Computed values

[rev-vdW-DF2] parallel-stacked SnS2 (top)/GaSe (bottom) bilayer in the AbbA BcA configuration, sites lettered from the bottom, anions in capitals, strained to a common lattice (remark: not checked against measurements): electrostatic potential step (vacuum above minus below) = -167.5 mV, interlayer shear mode of rigid layers = 17.0 cm-1, interlayer breathing mode of rigid layers = 29.4 cm-1
[rev-vdW-DF2] bilayer of MoSSe (Se-Mo-S from the bottom) on WSe2 midway between AbA BaB and AbA CbC stacking, sites lettered from the bottom, anions in capitals, strained to a common lattice (remark: not checked against measurements): electrostatic potential step (vacuum above minus below) = -766.0 mV
[rev-vdW-DF2] bilayer SnSe2 stacked AbC AcB with one layer rotated in plane by 180°, under a vertical pressure of 8 GPa, sites lettered from the bottom, anions in capitals (remark: not checked against measurements): electrostatic potential step (vacuum above minus below) = 72.6 mV, interlayer shear mode of rigid layers = 36.1 cm-1, interlayer breathing mode of rigid layers = 61.6 cm-1, mean electrostatic potential at the upper layer's atoms minus the lower's = 79.8 mV
[HSE06-D3(BJ) on r2SCAN+rVV10 geometries] parallel two-layer stack with HfS2 (AbC) below and SnS2 (BcA) above, sites lettered from the bottom, anions in capitals, strained to a common lattice (remark: not checked against measurements): electrostatic potential step (vacuum above minus below) = -44.8 mV
[optB86b-vdW] anti-aligned PtSe2-on-GaSe bilayer in the AbbA CbA registry, sites lettered from the bottom, anions in capitals, strained to a common lattice (remark: not checked against measurements): electrostatic potential step (vacuum above minus below) = -213.6 mV, interlayer shear mode of rigid layers = 16.4 cm-1, interlayer breathing mode of rigid layers = 23.0 cm-1
[HSE06-D3(BJ) on r2SCAN+rVV10 geometries] MoSe2(bottom)/WSe2(middle)/MoSe2(top) trilayer in AbA CaC AcA registry, sites lettered from the bottom, anions in capitals, strained to a common lattice (remark: not checked against measurements): electrostatic potential step (vacuum above minus below) = 45.8 mV, out-of-plane 2D polarization (positive upward) = 0.406 pC/m
[rev-vdW-DF2] antiparallel bilayer of CdI2-type PbCl2 on InSe midway between AbbA BaC and AbbA CbA stacking, sites lettered from the bottom, anions in capitals, strained to a common lattice (remark: not checked against measurements): electrostatic potential step (vacuum above minus below) = 56.0 mV
[rev-vdW-DF2 in Quantum ESPRESSO on VASP's geometries] bilayer of α-In2Se3 (fourfold side down) in AbBcA BcCaB stacking, sites lettered from the bottom, anions in capitals (remark: not checked against measurements; rough, as the gap is nearly or fully closed; a layer's own planes slip at some shifts, so it may keep its form only by symmetry): electrostatic potential step (vacuum above minus below) = -1914.6 mV
[HSE06-D3(BJ) on r2SCAN+rVV10 geometries] 4-layer stack of H-MoTe2 in AbA BaB AbA BaB stacking, sites lettered from the bottom, anions in capitals (remark: not checked against measurements): electrostatic potential step (vacuum above minus below) = 0.0 mV, out-of-plane 2D polarization (positive upward) = 0.000 pC/m
[HSE06-D3(BJ) on r2SCAN+rVV10 geometries] a 4-layer stack of BN in Ab Ca Ab Ba stacking, sites lettered from the bottom, anions in capitals (remark: not checked against measurements): electrostatic potential step (vacuum above minus below) = 3.9 mV, out-of-plane 2D polarization (positive upward) = 0.035 pC/m
[rev-vdW-DF2] a parallel bilayer of H-WTe2 on H-MoTe2 in AbA AbA stacking, sites lettered from the bottom, anions in capitals, strained to a common lattice (remark: not checked against measurements): electrostatic potential step (vacuum above minus below) = 21.4 mV
[rev-vdW-DF2] bilayer of H-WSTe (Te-W-S from the bottom) on MoSe2 midway between AbA BaB and AbA CbC stacking, sites lettered from the bottom, anions in capitals, strained to a common lattice (remark: not checked against measurements): electrostatic potential step (vacuum above minus below) = -1238.6 mV
[rev-vdW-DF2] an antiparallel bilayer of SnS2 in AbC AcB stacking, sites lettered from the bottom, anions in capitals (remark: not checked against measurements): electrostatic potential step (vacuum above minus below) = 18.7 mV, interlayer shear mode of rigid layers = 20.4 cm-1, interlayer breathing mode of rigid layers = 32.5 cm-1, mean electrostatic potential at the upper layer's atoms minus the lower's = 19.2 mV
[rev-vdW-DF2] AbA–CbC bilayer heterostructure with MoSe2 beneath H-MoSTe (atomic planes Te, Mo, S from the top down), sites lettered from the bottom, anions in capitals, strained to a common lattice (remark: not checked against measurements): electrostatic potential step (vacuum above minus below) = 1324.0 mV, interlayer shear mode of rigid layers = 16.5 cm-1, interlayer breathing mode of rigid layers = 28.2 cm-1
[HSE06-D3(BJ) on r2SCAN+rVV10 geometries] bilayer of GaSe-type In2SSe (Se-In-In-S from the bottom) on InSe in AbbA BccB stacking, sites lettered from the bottom, anions in capitals, strained to a common lattice (remark: not checked against measurements): electrostatic potential step (vacuum above minus below) = -185.7 mV
[HSE06-D3(BJ) on r2SCAN+rVV10 geometries] 5-layer stack of MoS2 in AbA BcB AbA BcB CaC stacking, sites lettered from the bottom, anions in capitals (remark: not checked against measurements): electrostatic potential step (vacuum above minus below) = -101.3 mV, out-of-plane 2D polarization (positive upward) = -0.897 pC/m
[HSE06-D3(BJ) on r2SCAN+rVV10 geometries] a 4-layer stack of WS2 in AbA BcB AbA BcB stacking, sites lettered from the bottom, anions in capitals (remark: not checked against measurements): electrostatic potential step (vacuum above minus below) = -47.3 mV, out-of-plane 2D polarization (positive upward) = -0.419 pC/m
[rev-vdW-DF2] bilayer of α-In2Se3-type Ga2S3 (fourfold side down) in AbBcA BaAcB stacking, sites lettered from the bottom, anions in capitals (remark: not checked against measurements): electrostatic potential step (vacuum above minus below) = -2736.6 mV, interlayer shear mode of rigid layers = 15.9 cm-1, interlayer breathing mode of rigid layers = 29.1 cm-1
[optB86b-vdW] an antiparallel bilayer of SnS2 on GaS in AbbA BaC stacking, sites lettered from the bottom, anions in capitals, strained to a common lattice (remark: not checked against measurements): electrostatic potential step (vacuum above minus below) = -53.2 mV, interlayer shear mode of rigid layers = 16.8 cm-1, interlayer breathing mode of rigid layers = 31.9 cm-1
[optB86b-vdW] R-type WSe2 homobilayer with AbA BcB stacking, at +2% biaxial strain, sites lettered from the bottom, anions in capitals (remark: not checked against measurements): electrostatic potential step (vacuum above minus below) = -58.2 mV, interlayer shear mode of rigid layers = 15.1 cm-1, interlayer breathing mode of rigid layers = 25.4 cm-1, splitting of the top two valence bands at K = 66 meV, mean electrostatic potential at the upper layer's atoms minus the lower's = -56.9 mV
[DFT-LDA] stack of α-In2Se3-type Ga2Se3 (fourfold side down), α-In2Se3-type Ga2Se3 (fourfold side up) and α-In2Se3-type Ga2Se3 (fourfold side up) (bottom to top) in AbBcA BaCcB CbAaC stacking, sites lettered from the bottom, anions in capitals (remark: not checked against measurements; rough, as the gap is nearly or fully closed): electrostatic potential step (vacuum above minus below) = 896.2 mV, out-of-plane 2D polarization (positive upward) = 7.935 pC/m
[rev-vdW-DF2] bilayer of GaSe-type Ga2SSe (Se-Ga-Ga-S from the bottom) on H-MoTe2 in AbA CbbC stacking, sites lettered from the bottom, anions in capitals, strained to a common lattice (remark: not checked against measurements): electrostatic potential step (vacuum above minus below) = -202.2 mV, interlayer shear mode of rigid layers = 12.0 cm-1, interlayer breathing mode of rigid layers = 23.8 cm-1
[HSE06-D3(BJ) on r2SCAN+rVV10 geometries] 1L-WS2/1L-MoS2/1L-WS2 (AbA BaB AbA), sites lettered from the bottom, anions in capitals, strained to a common lattice (remark: not checked against measurements): electrostatic potential step (vacuum above minus below) = 0.0 mV, out-of-plane 2D polarization (positive upward) = 0.000 pC/m
[rev-vdW-DF2] bilayer of WSSe (Se-W-S from the bottom) on MoSSe (S-Mo-Se from the bottom) in AbA CaC stacking, sites lettered from the bottom, anions in capitals, strained to a common lattice (remark: not checked against measurements): electrostatic potential step (vacuum above minus below) = 97.9 mV, interlayer shear mode of rigid layers = 17.1 cm-1, interlayer breathing mode of rigid layers = 29.4 cm-1